Computed values

Ca-Pd-Au compound Ca2Pd5Au4 (Fmmm, no. 69) / DFT (r2SCAN) / electron occupation of the 4d subshell per palladium atom 9.5 / centre of gravity of the occupied Pd 4d states with respect to the Fermi energy -2.21 eV / electron occupation of the 5d subshell per gold atom 9.8 / centre of gravity of the occupied Au 5d states with respect to the Fermi energy -4.25 eV